Calculated properties

crystal, symmetry, case, functional, remark, result, observed
magnesium cadmium zinc selenide Mg2CdZnSe4, I-42m, -, r2SCAN+rVV10, -, r2SCAN Boltzmann-transport lattice thermal conductivity κ_l along the best-conducting direction at 300 K 7.61 W m⁻¹ K⁻¹, -
Lu2TeS2, Immm, temperature: 300, r2SCAN+rVV10, -, "r2SCAN Boltzmann-transport lattice thermal conductivity κ_l along the best-conducting direction at 300 K 5.69 W m⁻¹ K⁻¹; isotopically pure average lattice thermal conductivity at 300 K (r2SCAN, BTE) 4.74 W m⁻¹ K⁻¹; 4ph share of heat-carrying phonon scattering at T = 300 K in vdW-corrected r2SCAN 25 %; phonon MFP at 50% of cumulative κ_L at 300 K from the Boltzmann transport equation with r2SCAN 24.1 nm; a-axis lattice thermal conductivity at 300 K (r2SCAN, phonon BTE) 5.69 W m⁻¹ K⁻¹; κ_lat,b (300 K, BTE, r2SCAN) 5.14 W m⁻¹ K⁻¹", -
GaZnGeN3, Cc, temperature: 300, DFT (r2SCAN), -, "r2SCAN Boltzmann-transport lattice thermal conductivity κ_l along the best-conducting direction at 300 K 74.88 W m⁻¹ K⁻¹; isotopically pure average lattice thermal conductivity at 300 K (r2SCAN, BTE) 77.77 W m⁻¹ K⁻¹; r2SCAN BTE 4ph share of heat-carrying phonon scattering at T = 300 K 3.9 %; phonon MFP at 50% of cumulative κ_L at 300 K from the Boltzmann transport equation with r2SCAN 541.7 nm; a-axis lattice thermal conductivity at 300 K (r2SCAN, phonon BTE) 68.92 W m⁻¹ K⁻¹; κ_lat,b (300 K, BTE, r2SCAN) 72.72 W m⁻¹ K⁻¹", -
PdSeS, P2_12_12_1, temperature: 300, r2SCAN+rVV10, -, "r2SCAN Boltzmann-transport lattice thermal conductivity κ_l along the best-conducting direction at 300 K 20.23 W m⁻¹ K⁻¹; isotopically pure average lattice thermal conductivity at 300 K (r2SCAN, BTE) 13.46 W m⁻¹ K⁻¹; r2SCAN BTE 4ph share of heat-carrying phonon scattering at T = 300 K 10.0 %; phonon MFP at 50% of cumulative κ_L at 300 K from the Boltzmann transport equation with r2SCAN 79.3 nm; a-axis lattice thermal conductivity at 300 K (r2SCAN, phonon BTE) 16.59 W m⁻¹ K⁻¹; κ_lat,b (300 K, BTE, r2SCAN) 20.23 W m⁻¹ K⁻¹", -
2H-SiC, P63mc, "temperature: 300, grain: 20", DFT (r2SCAN), -, "r2SCAN Boltzmann-transport lattice thermal conductivity κ_l along the best-conducting direction at 300 K 501.82 W m⁻¹ K⁻¹; isotopically pure average lattice thermal conductivity at 300 K (r2SCAN, BTE) 537.96 W m⁻¹ K⁻¹; r2SCAN BTE 4ph share of heat-carrying phonon scattering at T = 300 K 1.2 %; phonon MFP at 50% of cumulative κ_L at 300 K from the Boltzmann transport equation with r2SCAN 953.8 nm; a-axis lattice thermal conductivity at 300 K (r2SCAN, phonon BTE) 501.82 W m⁻¹ K⁻¹; κ_lat,b (300 K, BTE, r2SCAN) 501.82 W m⁻¹ K⁻¹", "SiC (α, P63mc): thermal conductivity = 490 W/(m K) (in the basal plane)"
BeSiAsP, Pmm2, temperature: 300, DFT (r2SCAN), -, "r2SCAN Boltzmann-transport lattice thermal conductivity κ_l along the best-conducting direction at 300 K 148.60 W m⁻¹ K⁻¹; isotopically pure average lattice thermal conductivity at 300 K (r2SCAN, BTE) 123.94 W m⁻¹ K⁻¹; r2SCAN BTE 4ph share of heat-carrying phonon scattering at T = 300 K 6.8 %; phonon MFP at 50% of cumulative κ_L at 300 K from the Boltzmann transport equation with r2SCAN 524.1 nm; a-axis lattice thermal conductivity at 300 K (r2SCAN, phonon BTE) 131.00 W m⁻¹ K⁻¹; κ_lat,b (300 K, BTE, r2SCAN) 148.60 W m⁻¹ K⁻¹", -
K2Zn3Sn2Sb6, I-4, -, DFT (r2SCAN), -, r2SCAN Boltzmann-transport lattice thermal conductivity κ_l along the best-conducting direction at 300 K 0.79 W m⁻¹ K⁻¹, -
phenakite-type Be2GeO4, -, temperature: 300, DFT (r2SCAN), -, "r2SCAN Boltzmann-transport lattice thermal conductivity κ_l along the best-conducting direction at 300 K 40.92 W m⁻¹ K⁻¹; isotopically pure average lattice thermal conductivity at 300 K (r2SCAN, BTE) 33.05 W m⁻¹ K⁻¹; r2SCAN BTE 4ph share of heat-carrying phonon scattering at T = 300 K 2.0 %; phonon MFP at 50% of cumulative κ_L at 300 K from the Boltzmann transport equation with r2SCAN 241.9 nm; a-axis lattice thermal conductivity at 300 K (r2SCAN, phonon BTE) 26.68 W m⁻¹ K⁻¹; κ_lat,b (300 K, BTE, r2SCAN) 26.68 W m⁻¹ K⁻¹", -
GeSiSe3, C2/m, -, r2SCAN+rVV10, -, r2SCAN Boltzmann-transport lattice thermal conductivity κ_l along the best-conducting direction at 300 K 10.00 W m⁻¹ K⁻¹, -
ZnAl4ON4, R3m, "temperature: 300, grain: 20", DFT (r2SCAN), -, "r2SCAN Boltzmann-transport lattice thermal conductivity κ_l along the best-conducting direction at 300 K 75.29 W m⁻¹ K⁻¹; isotopically pure average lattice thermal conductivity at 300 K (r2SCAN, BTE) 57.92 W m⁻¹ K⁻¹; r2SCAN BTE 4ph share of heat-carrying phonon scattering at T = 300 K 5.0 %; phonon MFP at 50% of cumulative κ_L at 300 K from the Boltzmann transport equation with r2SCAN 62.7 nm; a-axis lattice thermal conductivity at 300 K (r2SCAN, phonon BTE) 75.29 W m⁻¹ K⁻¹; κ_lat,b (300 K, BTE, r2SCAN) 75.29 W m⁻¹ K⁻¹", -
Nb2Co2InSb, P-4m2, temperature: 300, r2SCAN+rVV10, -, "r2SCAN Boltzmann-transport lattice thermal conductivity κ_l along the best-conducting direction at 300 K 19.32 W m⁻¹ K⁻¹; isotopically pure average lattice thermal conductivity at 300 K (r2SCAN, BTE) 19.11 W m⁻¹ K⁻¹; r2SCAN BTE 4ph share of heat-carrying phonon scattering at T = 300 K 3.5 %; phonon MFP at 50% of cumulative κ_L at 300 K from the Boltzmann transport equation with r2SCAN 50.3 nm; a-axis lattice thermal conductivity at 300 K (r2SCAN, phonon BTE) 19.32 W m⁻¹ K⁻¹; κ_lat,b (300 K, BTE, r2SCAN) 19.32 W m⁻¹ K⁻¹", -
Li3Zr3TiNi4In3Pb, Cm, temperature: 300, DFT (r2SCAN), -, "r2SCAN Boltzmann-transport lattice thermal conductivity κ_l along the best-conducting direction at 300 K 5.23 W m⁻¹ K⁻¹; isotopically pure average lattice thermal conductivity at 300 K (r2SCAN, BTE) 4.91 W m⁻¹ K⁻¹; r2SCAN BTE 4ph share of heat-carrying phonon scattering at T = 300 K 3.8 %; phonon MFP at 50% of cumulative κ_L at 300 K from the Boltzmann transport equation with r2SCAN 65.9 nm; a-axis lattice thermal conductivity at 300 K (r2SCAN, phonon BTE) 4.70 W m⁻¹ K⁻¹; κ_lat,b (300 K, BTE, r2SCAN) 5.23 W m⁻¹ K⁻¹", -
chalcopyrite SnZnN2, -, -, r2SCAN+rVV10, -, r2SCAN Boltzmann-transport lattice thermal conductivity κ_l along the best-conducting direction at 300 K 54.85 W m⁻¹ K⁻¹; gain in phonon thermal conductivity at 300 K on removing isotope scattering (r2SCAN with a dispersion correction) 16.5 %, -
WMo3S8, P63/mmc, -, r2SCAN+rVV10, -, r2SCAN Boltzmann-transport lattice thermal conductivity κ_l along the best-conducting direction at 300 K 63.59 W m⁻¹ K⁻¹, -
LaSbSiO6, P312, temperature: 300, DFT (r2SCAN), -, "r2SCAN Boltzmann-transport lattice thermal conductivity κ_l along the best-conducting direction at 300 K 9.62 W m⁻¹ K⁻¹; isotopically pure average lattice thermal conductivity at 300 K (r2SCAN, BTE) 8.97 W m⁻¹ K⁻¹; r2SCAN BTE 4ph share of heat-carrying phonon scattering at T = 300 K 4.2 %; phonon MFP at 50% of cumulative κ_L at 300 K from the Boltzmann transport equation with r2SCAN 30.0 nm; a-axis lattice thermal conductivity at 300 K (r2SCAN, phonon BTE) 9.62 W m⁻¹ K⁻¹; κ_lat,b (300 K, BTE, r2SCAN) 9.62 W m⁻¹ K⁻¹", -
RbTe2O6, P6_3mc, -, DFT (r2SCAN), -, r2SCAN Boltzmann-transport lattice thermal conductivity κ_l along the best-conducting direction at 300 K 1.45 W m⁻¹ K⁻¹, -
CuAu-I ordered GaInAs2, P-4m2, temperature: 300, r2SCAN+rVV10, -, "r2SCAN Boltzmann-transport lattice thermal conductivity κ_l along the best-conducting direction at 300 K 21.43 W m⁻¹ K⁻¹; isotopically pure average lattice thermal conductivity at 300 K (r2SCAN, BTE) 20.61 W m⁻¹ K⁻¹; r2SCAN BTE 4ph share of heat-carrying phonon scattering at T = 300 K 12.6 %; phonon MFP at 50% of cumulative κ_L at 300 K from the Boltzmann transport equation with r2SCAN 218.7 nm; a-axis lattice thermal conductivity at 300 K (r2SCAN, phonon BTE) 21.43 W m⁻¹ K⁻¹; κ_lat,b (300 K, BTE, r2SCAN) 21.43 W m⁻¹ K⁻¹", "In0.5Ga0.5As (alloy, F-43m): thermal conductivity = 0.05 W/(cm K) (polycrystal, lattice part, minimum of the alloy series)"
tin tungsten oxide Sn4WO11, P-1, temperature: 300, DFT (r2SCAN), -, "r2SCAN Boltzmann-transport lattice thermal conductivity κ_l along the best-conducting direction at 300 K 17.31 W m⁻¹ K⁻¹; isotopically pure average lattice thermal conductivity at 300 K (r2SCAN, BTE) 14.15 W m⁻¹ K⁻¹; r2SCAN BTE 4ph share of heat-carrying phonon scattering at T = 300 K 2.7 %; phonon MFP at 50% of cumulative κ_L at 300 K from the Boltzmann transport equation with r2SCAN 91.3 nm; a-axis lattice thermal conductivity at 300 K (r2SCAN, phonon BTE) 9.42 W m⁻¹ K⁻¹; κ_lat,b (300 K, BTE, r2SCAN) 15.32 W m⁻¹ K⁻¹", -
RuAsP, Pmn2_1, temperature: 300, DFT (r2SCAN), -, "r2SCAN Boltzmann-transport lattice thermal conductivity κ_l along the best-conducting direction at 300 K 33.46 W m⁻¹ K⁻¹; isotopically pure average lattice thermal conductivity at 300 K (r2SCAN, BTE) 34.21 W m⁻¹ K⁻¹; r2SCAN BTE 4ph share of heat-carrying phonon scattering at T = 300 K 2.0 %; phonon MFP at 50% of cumulative κ_L at 300 K from the Boltzmann transport equation with r2SCAN 80.1 nm; a-axis lattice thermal conductivity at 300 K (r2SCAN, phonon BTE) 33.46 W m⁻¹ K⁻¹; κ_lat,b (300 K, BTE, r2SCAN) 30.84 W m⁻¹ K⁻¹", -
cesium platinum selenide Cs2Pt3Se4, Fmmm, -, r2SCAN+rVV10, -, r2SCAN Boltzmann-transport lattice thermal conductivity κ_l along the best-conducting direction at 300 K 2.89 W m⁻¹ K⁻¹, -
magnesium mercury cadmium sulfide Mg4HgCd4S9, P3m1, temperature: 300, DFT (r2SCAN), -, "r2SCAN Boltzmann-transport lattice thermal conductivity κ_l along the best-conducting direction at 300 K 6.11 W m⁻¹ K⁻¹; isotopically pure average lattice thermal conductivity at 300 K (r2SCAN, BTE) 4.64 W m⁻¹ K⁻¹; r2SCAN BTE 4ph share of heat-carrying phonon scattering at T = 300 K 18.4 %; phonon MFP at 50% of cumulative κ_L at 300 K from the Boltzmann transport equation with r2SCAN 17.6 nm; a-axis lattice thermal conductivity at 300 K (r2SCAN, phonon BTE) 6.11 W m⁻¹ K⁻¹; κ_lat,b (300 K, BTE, r2SCAN) 6.11 W m⁻¹ K⁻¹", -
LuSi3O, P-3m1, temperature: 300, r2SCAN+rVV10, -, "r2SCAN Boltzmann-transport lattice thermal conductivity κ_l along the best-conducting direction at 300 K 22.19 W m⁻¹ K⁻¹; isotopically pure average lattice thermal conductivity at 300 K (r2SCAN, BTE) 17.49 W m⁻¹ K⁻¹; r2SCAN BTE 4ph share of heat-carrying phonon scattering at T = 300 K 4.2 %; phonon MFP at 50% of cumulative κ_L at 300 K from the Boltzmann transport equation with r2SCAN 36.3 nm; a-axis lattice thermal conductivity at 300 K (r2SCAN, phonon BTE) 22.19 W m⁻¹ K⁻¹; κ_lat,b (300 K, BTE, r2SCAN) 22.19 W m⁻¹ K⁻¹", -
Li2SiO3, Cmc21, temperature: 300, DFT (r2SCAN), -, "r2SCAN Boltzmann-transport lattice thermal conductivity κ_l along the best-conducting direction at 300 K 15.78 W m⁻¹ K⁻¹; isotopically pure average lattice thermal conductivity at 300 K (r2SCAN, BTE) 13.44 W m⁻¹ K⁻¹; r2SCAN BTE 4ph share of heat-carrying phonon scattering at T = 300 K 6.9 %; phonon MFP at 50% of cumulative κ_L at 300 K from the Boltzmann transport equation with r2SCAN 46.3 nm; a-axis lattice thermal conductivity at 300 K (r2SCAN, phonon BTE) 11.22 W m⁻¹ K⁻¹; κ_lat,b (300 K, BTE, r2SCAN) 12.77 W m⁻¹ K⁻¹", -
barium strontium copper oxide BaSr3Cu2O6, Pmm2, temperature: 300, DFT (r2SCAN), without scattering by spins, "r2SCAN Boltzmann-transport lattice thermal conductivity κ_l along the best-conducting direction at 300 K 6.33 W m⁻¹ K⁻¹; isotopically pure average lattice thermal conductivity at 300 K (r2SCAN, BTE) 5.10 W m⁻¹ K⁻¹; a-axis lattice thermal conductivity at 300 K (r2SCAN, phonon BTE) 4.98 W m⁻¹ K⁻¹; κ_lat,b (300 K, BTE, r2SCAN) 6.33 W m⁻¹ K⁻¹; κ_L along c at 300 K (r2SCAN-BTE) 3.93 W m⁻¹ K⁻¹", -
Na2CaTi3W3FeCo5As9, P31m, temperature: 300, DFT (r2SCAN), -, "r2SCAN Boltzmann-transport lattice thermal conductivity κ_l along the best-conducting direction at 300 K 9.74 W m⁻¹ K⁻¹; isotopically pure average lattice thermal conductivity at 300 K (r2SCAN, BTE) 7.24 W m⁻¹ K⁻¹; r2SCAN BTE 4ph share of heat-carrying phonon scattering at T = 300 K 3.6 %; phonon MFP at 50% of cumulative κ_L at 300 K from the Boltzmann transport equation with r2SCAN 39.7 nm; a-axis lattice thermal conductivity at 300 K (r2SCAN, phonon BTE) 9.74 W m⁻¹ K⁻¹; κ_lat,b (300 K, BTE, r2SCAN) 9.74 W m⁻¹ K⁻¹", -
SnLaSbO6, P312, "temperature: 300, grain: 20", DFT (r2SCAN), -, "r2SCAN Boltzmann-transport lattice thermal conductivity κ_l along the best-conducting direction at 300 K 9.34 W m⁻¹ K⁻¹; isotopically pure average lattice thermal conductivity at 300 K (r2SCAN, BTE) 8.48 W m⁻¹ K⁻¹; r2SCAN BTE 4ph share of heat-carrying phonon scattering at T = 300 K 3.9 %; phonon MFP at 50% of cumulative κ_L at 300 K from the Boltzmann transport equation with r2SCAN 32.2 nm; a-axis lattice thermal conductivity at 300 K (r2SCAN, phonon BTE) 9.34 W m⁻¹ K⁻¹; κ_lat,b (300 K, BTE, r2SCAN) 9.34 W m⁻¹ K⁻¹", -
delafossite ScCuO2, R-3m, temperature: 300, DFT (r2SCAN), -, "r2SCAN Boltzmann-transport lattice thermal conductivity κ_l along the best-conducting direction at 300 K 29.34 W m⁻¹ K⁻¹; isotopically pure average lattice thermal conductivity at 300 K (r2SCAN, BTE) 23.12 W m⁻¹ K⁻¹; r2SCAN BTE 4ph share of heat-carrying phonon scattering at T = 300 K 18.0 %; phonon MFP at 50% of cumulative κ_L at 300 K from the Boltzmann transport equation with r2SCAN 82.1 nm; a-axis lattice thermal conductivity at 300 K (r2SCAN, phonon BTE) 19.34 W m⁻¹ K⁻¹; κ_lat,b (300 K, BTE, r2SCAN) 19.34 W m⁻¹ K⁻¹", -
Al2HgSiSb4, I-42m, temperature: 300, DFT (r2SCAN), -, "r2SCAN Boltzmann-transport lattice thermal conductivity κ_l along the best-conducting direction at 300 K 5.48 W m⁻¹ K⁻¹; isotopically pure average lattice thermal conductivity at 300 K (r2SCAN, BTE) 5.24 W m⁻¹ K⁻¹; r2SCAN BTE 4ph share of heat-carrying phonon scattering at T = 300 K 19.4 %; phonon MFP at 50% of cumulative κ_L at 300 K from the Boltzmann transport equation with r2SCAN 90.2 nm; a-axis lattice thermal conductivity at 300 K (r2SCAN, phonon BTE) 5.48 W m⁻¹ K⁻¹; κ_lat,b (300 K, BTE, r2SCAN) 5.48 W m⁻¹ K⁻¹", -
mercury cadmium selenide HgCdSe2, P-4m2, temperature: 300, r2SCAN+rVV10, -, "r2SCAN Boltzmann-transport lattice thermal conductivity κ_l along the best-conducting direction at 300 K 0.75 W m⁻¹ K⁻¹; isotopically pure average lattice thermal conductivity at 300 K (r2SCAN, BTE) 0.68 W m⁻¹ K⁻¹; 4ph share of heat-carrying phonon scattering at T = 300 K in vdW-corrected r2SCAN 48 %; phonon MFP at 50% of cumulative κ_L at 300 K from the Boltzmann transport equation with r2SCAN 4.7 nm; a-axis lattice thermal conductivity at 300 K (r2SCAN, phonon BTE) 0.75 W m⁻¹ K⁻¹; κ_lat,b (300 K, BTE, r2SCAN) 0.75 W m⁻¹ K⁻¹", -
gallium telluride Ga2Te5, Cmc2_1, -, r2SCAN+rVV10, -, r2SCAN Boltzmann-transport lattice thermal conductivity κ_l along the best-conducting direction at 300 K 5.87 W m⁻¹ K⁻¹, -
Al2Si7C7N2, P3m1, "temperature: 300, grain: 20", DFT (r2SCAN), -, "r2SCAN Boltzmann-transport lattice thermal conductivity κ_l along the best-conducting direction at 300 K 284.93 W m⁻¹ K⁻¹; isotopically pure average lattice thermal conductivity at 300 K (r2SCAN, BTE) 277.07 W m⁻¹ K⁻¹; r2SCAN BTE 4ph share of heat-carrying phonon scattering at T = 300 K 1.3 %; phonon MFP at 50% of cumulative κ_L at 300 K from the Boltzmann transport equation with r2SCAN 236.6 nm; a-axis lattice thermal conductivity at 300 K (r2SCAN, phonon BTE) 284.93 W m⁻¹ K⁻¹; κ_lat,b (300 K, BTE, r2SCAN) 284.93 W m⁻¹ K⁻¹", -
magnesium mercury cadmium selenide MgHgCd2Se4, I-42m, -, r2SCAN+rVV10, -, r2SCAN Boltzmann-transport lattice thermal conductivity κ_l along the best-conducting direction at 300 K 1.39 W m⁻¹ K⁻¹, -